vanadium nitride (VN) [P-6m2, No. 187], Ta atom occupying a vanadium lattice site, chemical-potential range limited by precipitation of the pure elements or by vacancies forming spontaneously, without other compounds as competing phases by PBEsol on r²SCAN geometries (remark: not checked against measurements) -> Ta impurity formation energy in the V-rich limit, referenced to bulk Ta 0.58 eV, Ta impurity formation energy in the N-rich limit, referenced to bulk Ta -2.18 eV
tantalum nitride (Ta$_5$N$_6$) [P6$_3$/mcm, No. 193], F interstitial, F incorporated from HF with loss of H$_2$, at its preferred site coordinated to 6 N and 2 Ta by PBEsol on rescaled r²SCAN geometries (remark: not checked against measurements; the real crystal is probably full of vacancies, unlike this ideal one) -> heat of solution without zero-point correction 2.98 eV, E$_{sol}$ incl. r2SCAN ZPE 2.94 eV
Pt-Al compound PtAl$_2$ [Fm-3m, No. 225], Bi atom occupying an Al lattice site by optB86b-vdW on r²SCAN geometries (remark: not checked against measurements) -> Bi impurity formation energy, referenced to bulk Bi and bulk Al 1.89 eV
Hf$_2$Si$_2$O$_5$N$_2$ (amorphous), one H2 molecule, most favorable site in one cell, center to nearest glass atom 2.54 Å before insertion, shortest contact after insertion 2.41 Å for H–N by r²SCAN+rVV10 (remark: not checked against measurements; a learned potential made the glass) -> solution energy E$_{sol}$ (gas-phase reference, negative = bound) -0.11 eV, ΔZPE of dissolution 0.12 eV